Computed values

interfacial diffusion of F at the Rh(111)/α-Al2O3(0001) coincidence interface with Al termination, 3:1 surface unit cells, twist angle 30°, in-plane strain in Al2O3 of -2.2% and -2.2%
functional: DFT (PBEsol)
remark: the same calculation in r2SCAN missed its lab check; an idealized interface; the cell's two interfaces act on each other across the thin layer
relative stability of substitutional F (energy above the lowest-energy F state there): 0.70 eV
relative energy of the substitutional F–vacancy pair on Rh sites, referenced to the most stable F state there: 0.00 eV